Calculated properties

When the transfer of one hydrogen atom from CH3OH* to the surface, leaving CH2OH*, on Ru(10-15) initially covered with 1.8 EtCp groups/nm² (surface cell area 1.69 nm²) is calculated with harmonic transition-state theory on rev-vdW-DF2 (remark: this method missed its lab check on clean surfaces' barriers; any barrier to entering the layer is left out), the log10 of the reaction probability per collision from the gas (300 °C, if the layer doesn't block it) is -1.3.
We ran rev-vdW-DF2//r2SCAN+rVV10 on the reaction Ni* + 2 HCl(g) + NH3(g) → Ni vacancy holding 2 H + NiCl2(NH3)(g) at a top Ni atom (originally bonded to 5 O) on (100)-oriented NiO with a clean surface (1.38 nm² surface cell) (remark: not checked against measurements) and found that its overall reaction energy per atom removed is -0.87 eV.
When an Ca atom dissolved interstitially in amorphous Zn2SiO4 (charge +2, Fermi level at the gap centre, ⟨lowest-energy site⟩ averaged over the simulation cells) is calculated with r2SCAN+rVV10 on r2SCAN geometries (remark: not checked against measurements; a learned potential made the glass), the solution energy (against bulk Ca) is -5.64 eV and the solution energy (against a free Ca atom) is -7.88 eV.
When the gas-phase reaction Ga(OH)F2 + H2O → Ga(OH)2F + HF is calculated with collision-limit rate theory on ωB97M-V//ωB97X-D3(BJ) (remark: this method missed its lab check on rates; no saddle was found, and the real rate may be far lower), the log10 of an upper bound on the rate constant in cm³ molecule⁻¹ s⁻¹ (100 °C, high-pressure limit) is -12.8, the log10 of an upper bound on the rate constant in cm³ molecule⁻¹ s⁻¹ (200 °C, high-pressure limit) is -12.2, the log10 of an upper bound on the rate constant in cm³ molecule⁻¹ s⁻¹ (300 °C, high-pressure limit) is -11.7 and the log10 of an upper bound on the rate constant in cm³ molecule⁻¹ s⁻¹ (400 °C, high-pressure limit) is -11.4.
When the recoil ejection of Cu from the surface of initially bare Cu(111), then modified (added F: 4.6 per nm²) (kick along the outward normal to the Cu atom, which has 9 Cu-Cu and 1 Cu-F bonds to the surface and lies 1.45 Å below the highest atom, 0.66 nm² cell at 0 K, one trajectory after a recoil of 5.57 eV) is calculated with r2SCAN molecular dynamics (remark: may be off, as the trajectory didn't conserve energy well), the magnetic moment within the Cu's atomic spheres (at 126.94 fs) is 0.23 μB and the magnetic moment within the Cu's atomic spheres (at 162.9 fs) is 0.29 μB.
We ran r2SCAN+rVV10 on perovskite BaZrO3 with 2 Nd for Ba and 1 Ba vacancy in 8 formula units (lowest arrangement found, stress-free, space group Pmm2, pseudocubic axes a ≤ b ≤ c) (remark: this method missed its lab check; the cell is polar, so this may be a frozen ferroelectric's response) and found that its soft-mode frequency along a is 84 cm-1, its soft-mode frequency along b is 229 cm-1, its soft-mode frequency along c is 48 cm-1, its soft-mode share of the ionic permittivity along a is 0.11, its soft-mode share of the ionic permittivity along b is 0.20 and its soft-mode share of the ionic permittivity along c is 0.20.
We ran r2SCAN+rVV10//rev-vdW-DF2 on the surface reaction CHCCC(ads) → CCCC(ads) + H(ads) on ScSi(010) with mixed Sc/Si termination (c < a < b) (remark: not checked against measurements) and found that its reaction energy (each species adsorbed separately) is 0.07 eV.
When substitutional zirconium on the rhodium site (Zr_{Rh}) in rhodium aluminide (Pm-3m) is calculated with DFT (r2SCAN), the Bader charge of Zr is 1.04 e, the magnetic moment of Zr is 0 μB, the relaxation volume is 12.3 Å³, the shortest Zr-Al distance is 2.73 Å and the shortest Zr-Rh distance is 2.96 Å.
When substitutional chromium on the aluminum site (Cr_{Al}) in ordered In0.25Al0.75As (P-43m) (chemically ordered alloy) is calculated with hybrid DFT (HSE06) (remark: a charge may not be stable; this method missed its lab check), the highest stable charge is 1 e and the lowest stable charge is -2 e.
We ran HSE06+rVV10 on r2SCAN+rVV10 geometries on one Hf atom on free-standing monolayer 1T-TiS2 with two S vacancies, one in each face and as close as they can be (remark: not checked against measurements; the empty opening is metastable; at its deepest site the atom has taken the place of one Ti, which it pushed off; a lower state that displaces an atom of the sheet isn't counted) and found that its barrier to pass through the sheet from its deepest site is 1.54 eV.
When the (010) surface of α-MoO3 with 1.5 HBr per nm² adsorbed on the clean surface (1.29 nm² surface cell) is calculated with r2SCAN+rVV10 (remark: from a provisional projection; the slab may be too thin), the mean H-Br ICOHP (added H bonded to 1 Br) is -6.90 eV and the mean H-Br bond order ICOBI (added H bonded to 1 Br) is 0.92.
We ran HSE06 on r2SCAN geometries on an O atom (bonded to 2 In and 2 Ga; 2.97 Å from the defect) at interstitial H (charge +1; as a hydroxyl; nearest metals Ga at 2.4 Å, Ga at 2.5 Å, Ga at 3.2 Å, Ga at 3.2 Å and In at 3.5 Å) in amorphous InGaZnO_x (In/Ga/Zn molar ratio 2/3/1) (remark: such values missed their lab check; a learned potential made the glass; includes a lasting rearrangement of the glass) and found that its quadrupole coupling C_Q of ¹⁷O is -3.51 MHz.
When a free-standing HfO2 slab (parent phase: antipolar orthorhombic Pbca, orientation: (001), cation layers: 6) (indexed on a 10.0 × 5.2 × 5.0 Å cell, bare, doped with 2 N for O and 1 O vacancy per 52 Å² cell, dopants in the second cation layer) is calculated with LDA on r2SCAN+rVV10 geometries (remark: the same calculation in r2SCAN+rVV10 missed its lab check; includes a move of the O vacancy to the surface; includes a rearrangement of a face with the dopants in the middle), the segregation energy from the film's middle (negative if favorable) is -0.551 eV per N.
We ran ωB97X-D3(BJ) on the reactant complex (RC) of the oxidative addition PtCl2(CO)2(g) + HF(g) → PtHCl2F(CO)2(g) (total electron spin 0) and found that its entropy at 298 K and 1 bar relative to the separated reactants is -113.1 J/(mol K) and its total Hirshfeld charge on the first reactant's atoms is 0.09 e.
We ran r2SCAN+rVV10//rev-vdW-DF2 on the reaction Si3H8* → SiH3SiH2SiH2* + H* on Si-terminated IrSi(011) (axes b < a < c) precovered with 2.5 CH2CHCH2 per nm² (1.57 nm² cell) (remark: the same calculation in rev-vdW-DF2 missed its lab check on clean surfaces' barriers; it may split as it lands; the saddle has no imaginary mode on a rigid slab; the layer rearranges into a higher form than its reference, and a lower one may exist; the saddle is mainly another motion than the bond's breaking) and found that its activation barrier from the adsorbed reactant is 0.66 eV.
When the reactant complex of the gas-phase oxidative addition Rh(EtCp)(CO) + CH3CH2I → Rh(C2H5)(EtCp)I(CO) (singlet) is calculated with PW6B95-D3(BJ)//ωB97X-D3(BJ) (remark: not checked against measurements), the enthalpy at 298 K relative to the separated reactants is -116.4 kJ/mol.
We ran RPBE//rev-vdW-DF2 on the CH3NHCH2 adsorbate on the Co/Si-terminated CoSi2(110) facet (remark: the same calculation in rev-vdW-DF2 missed its lab check) and found that its formation energy (against CH4(g), NH3(g) and H2(g)) is 2.01 eV.
We ran r2SCAN+rVV10 on the band of the bend of OH bonded to Si (mixed with the Si-O stretch of OH bonded to Si; the 2nd highest in wavenumber of 3 such; 2 modes per cell) on amorphous SiO2 slab bearing 4.1 OH per square nanometer of surface (cell area 1.5 nm²) (remark: one small patch, and a learned potential made the glass) and found that its share of the named motion in the band is 49 %.
When a vacuum-separated HfO2 (001) slab containing 6 cation planes and constructed from the non-centrosymmetric orthorhombic structure (space group Pca2_1) (c-polar, 1×2 cell, 2 OH⁻ on the +P face and 2 H⁺ on the −P face, 1 Al-for-Hf and 1 F-for-O per 52 Å² cell, dopants placed mid-slab) is calculated with r2SCAN+rVV10 (remark: not checked against measurements), the mean change on doping in the bond vectors of cation layer 1 (counted from the polarization's positive face) is 0.01 Å, the mean change on doping in the bond vectors of cation layer 2 (counted from the polarization's positive face) is 0.02 Å, the mean change on doping in the bond vectors of cation layer 3 (counted from the polarization's positive face) is 0.06 Å, the mean change on doping in the bond vectors of cation layer 4 (counted from the polarization's positive face) is 0.33 Å, the mean change on doping in the bond vectors of cation layer 5 (counted from the polarization's positive face) is 0.55 Å and the mean change on doping in the bond vectors of cation layer 6 (counted from the polarization's positive face) is 0.61 Å.
We ran r2SCAN with a full core hole on an O atom (neighbours Ga at 1.81 Å (which has 4 O), Zn at 1.98 Å (4 O), In at 2.08 Å (5 O)) in amorphous InGaZnO_x (In/Ga/Zn molar ratio 1/4/1) (pristine structure from quench run 4, 1 eV line broadening, absolute energy scale set by the measured peak of ZnO) (remark: not checked against measurements; a learned potential made the glass) and found that its peak cross-section of the O K-edge absorption (1st of 3 peaks) is 0.90 Mb, its peak cross-section of the O K-edge absorption (2nd of 3 peaks) is 0.85 Mb and its peak cross-section of the O K-edge absorption (3rd of 3 peaks) is 0.43 Mb.
We ran r2SCAN+rVV10 on a single S adatom on monolayer h-BN (remark: this method missed its lab check on barriers; assumes that the spin changes freely along the path) and found that its hopping diffusion barrier in the easiest direction is 0.540 eV.
We ran binary-encounter-Bethe (BEB) theory on G0W0 levels//ωB97X-D3(BJ) on gaseous CuCl(thf) (name: chloro(tetrahydrofuran)copper) (remark: not checked against measurements) and found that its electron-impact ionization rate coefficient (Maxwellian electrons, kT = 2 eV) is 4.9e-16 m³/s, its electron-impact ionization rate coefficient (Maxwellian electrons, kT = 3 eV) is 3.6e-15 m³/s, its electron-impact ionization rate coefficient (Maxwellian electrons, kT = 5 eV) is 2.2e-14 m³/s and its electron-impact ionization rate coefficient (Maxwellian electrons, kT = 10 eV) is 1.2e-13 m³/s.
We ran LAK with a full core hole on r2SCAN geometries on an O atom (neighbours Ga at 1.84 Å (which has 4 O), In at 2.10 Å (4 O), In at 2.14 Å (4 O); 3.48 Å from the defect) at an O vacancy (charge 0; the missing O was bonded to 3 In and 1 Zn; nearest metals In at 1.7 Å, Zn at 2.0 Å, In at 2.5 Å, In at 2.9 Å and In at 2.9 Å) in amorphous InGaZnO4 of low density (5.53 g/cm³) (1 eV broadening, energy scale calibrated to ZnO's measured peak) (remark: such values missed their lab check; a learned potential made the glass) and found that its onset of the O K-edge absorption (where the cross-section reaches 0.25 Mb) is 531.61 eV, its centroid of the O K-edge absorption (over 528 to 548 eV) is 538.28 eV, its peak energy of the O K-edge absorption (1st of 4 peaks) is 534.5 eV, its peak energy of the O K-edge absorption (2nd of 4 peaks) is 538.4 eV, its peak energy of the O K-edge absorption (3rd of 4 peaks) is 540.6 eV and its peak energy of the O K-edge absorption (4th of 4 peaks) is 543.5 eV.
We ran DD-PBE0 on HSE06 geometries on Zn on Sn's site next to Zn on Sn's site in rutile SnO2 (P42/mnm) (charge -3, spin 1/2, about Cs symmetry, nucleus: Sn with 6 O at 2.00 to 2.08 Å, 4.66 Å from the atom with the most spin) (remark: the isotropic part lacks core polarization) and found that its isotropic ¹¹⁹Sn hyperfine coupling a is 26.8 MHz and its axial ¹¹⁹Sn hyperfine coupling b (A∥ = a + 2b) is 0.55 MHz.
We ran harmonic transition-state theory on rev-vdW-DF2 on the reaction Ni(CH2CHCH)(Cp)* → Ni(Cp)* + CH2CHCH* on Al-terminated Ni2Al3(10-11) (remark: this method missed its lab check on barriers) and found that its log10 of the forward rate constant in s⁻¹ (200 °C) is 11.5, its log10 of the forward rate constant in s⁻¹ (300 °C) is 11.7, its log10 of the forward rate constant in s⁻¹ (400 °C) is 11.9 and its log10 of the backward rate constant in s⁻¹ (300 °C, per site at unit coverages) is 3.3.
We ran DFT (r2SCAN) on Ni substituting for W at the coincidence interface of tetragonal WSi2(110) with Ti-terminated TiN(111) (one solute atom per 0.71 nm², matched at 4:9 surface cells, rotated by 0.2°, TiN strained by 1.2% and 0.4%) (remark: this method missed its lab check; an idealized interface, with no sites tried inside the TiN; the conductor would break within itself first) and found that its Rice-Wang change in the work of separation per solute atom (negative if embrittling) (solute on the WSi2 fracture surface) is -0.66 eV and its change in the work of separation per area (solute on the WSi2 fracture surface) is -0.15 J/m².
We ran DFT (r2SCAN) on a Zn atom (bonded to 4 O at 1.88 to 2.07 Å) in a-InZnO (In:Zn = 1:1) (pristine structure from quench run 6) (remark: such values missed their lab check; a learned potential made the glass) and found that its quadrupole coupling C_Q of ⁶⁷Zn is -30.8 MHz and its field-gradient asymmetry η is 0.33.
We ran DFT (r2SCAN) on an In atom (bonded to 4 O; to 5 O without the defect; 2.70 Å from the defect) at interstitial H (charge -1; as a hydroxyl; nearest metals In at 2.7 Å, In at 2.7 Å, In at 2.9 Å, In at 3.3 Å and In at 3.3 Å) in amorphous In-Zn oxide (In:Zn = 5:1) (remark: not checked against measurements; a learned potential made the glass; metals trap two of the electrons, and in HSE06 such forms are almost never as stable as charge +1; includes a lasting rearrangement of the glass; without the cell's charged background, about 0.2 eV higher per unit of positive charge; with the core hole its sign may differ) and found that its initial-state In 1s binding-energy shift (relative to its element's mean in the defect-free film) is 0.28 eV and its initial-state In 1s binding-energy shift (relative to the same atom without the defect) is 0.34 eV.
We ran HSE06 on r2SCAN geometries on a Zn atom (bonded to 4 O; 3.87 Å from the defect) at interstitial H (charge +1; as a hydroxyl; nearest metals Zn at 2.4 Å, Zn at 2.5 Å, Ga at 2.6 Å, Zn at 2.7 Å and Ga at 3.4 Å) in amorphous Ga-Zn oxide (Ga:Zn = 1:2) (remark: such values missed their lab check; a learned potential made the glass; includes a lasting rearrangement of the glass) and found that its quadrupole coupling C_Q of ⁶⁷Zn is 32.3 MHz.
We ran DFT (r2SCAN) on one additional Br atom incorporated in an amorphous Ti37Al27C36 matrix (in one cell, at the highest saddle of the easiest endless path, with nearby atoms Al 2.44, Al 2.53, Ti 2.55, Ti 2.56, Ti 2.86, Ti 3.25 Å away) (remark: a learned potential made the glass) and found that its Bader charge of Br is -1.11 e, its rough partial volume of Br is 25.3 Å³ and its largest displacement of a host atom (one of Al) is 1.55 Å.
We ran DFT (r2SCAN) on P at an Ta site in a-Ni50Ta50 (averaged over the different sites) (remark: a learned potential made the glass) and found that its Bader charge of P is -1.26 e, its Bader volume of P is 16.9 Å³, its magnetic moment of P is 0 μB and its distance from P to its nearest atom is 2.24 Å.
When the decomposition of surface-bound HCHO to surface-bound CH2 and O on Rh(111) with 3.0 coadsorbed PF3 per nm² (surface cell area 1.01 nm²) is calculated with RPBE//rev-vdW-DF2, the activation barrier from the adsorbed reactant is 1.13 eV, the reverse activation barrier from the separately adsorbed products is 1.25 eV and the energy of the transition state less that on the clean surface, both relative to the gas is 0.07 eV.